Computed values

Compound	Space group	Functional	Density [g/cm³]	Energy above competing phases [meV/atom]	Cohesive energy [eV/atom]
monoclinic CuLaMnO6Sr	Cm	DFT (r2SCAN)	6.46	42	5.40